Calculated properties

Formula, Symmetry, System, Method, Remark, Result
Si₂BAs (111) surface, No. 122, -, r2SCAN+rVV10, may be polar, E_surf 1.80 J m⁻²
kesterite Ag₂ZnSiS₄, -, -, DFT (r2SCAN), -, formation energy -0.61 eV per atom
Zr₅GaSb₃, No. 193, -, DFT (r2SCAN), -, net spin moment 0.00 μB/atom
InGaBi₂ (001) surface, No. 122, -, DFT-PBEsol, -, E_surf 0.44 J m⁻²
CsAuTe, No. 51, -, hybrid DFT (HSE06), -, density of states effective mass for electrons m_de with the HSE06 hybrid functional 0.43 mₑ; electron Fermi-surface complexity factor calculated with the HSE06 hybrid functional 1.5; HSE06 electron effective mass along the lightest direction 0.16 mₑ; largest principal electron effective mass (HSE06) 0.76 mₑ; minimum vertical separation between the two lowest conduction bands near the CBM (HSE06) 0.85 eV; assured HSE06 conduction-band complexity factor 1.5
Cu2CdSiSeS3, Cm, -, r2SCAN's bands fitted to HSE06's (with spin-orbit coupling), -, "HSE06 band gap of the underlying bands, including spin–orbit coupling 2.08 eV"
Mn3SnH, Pm-3m, "j: 0.55, double counting: fixed, bands: r2scan, kelvin: 600", r2SCAN+DMFT at 600 K with J = 0.55 eV and a fixed double counting, -, "resistivity change with the assumed scattering rate scaled by 0.1 2 %; S²σ (paramagnetic, DMFT, T = 600 K) 0.0 μW/(cm K²); electronic thermal conductivity κ_e in the paramagnetic state at 600 K from DMFT 7.27 W/(m·K)"
Fe₄Al₃, No. 139, -, DFT (r2SCAN), -, "intermediate principal plasma energy normalized to the largest 1; solar-weighted absorptance of a planar surface 40 %; T_vis (daylight, 10 nm thick film) 25 %; plasmonic quality factor −ε_1/ε_2 at 250 nm 0.21; reflectivity at 250 nm 44 %; ΔR between polarizations at 250 nm 3 points"